{"compound": "orthorhombic calcium zinc fluoride (Ca3ZnF8)", "space_group": "Cmmm, No. 65", "method": "AM05", "electron effective mass [m_0]": 0.62}
{"compound": "Pb2ZrTiO6", "space_group": "P4mm", "method": "rSCAN", "remark": "doubtful: it includes the strain energy of another functional's geometry", "ΔEf [eV/atom]": -2.7}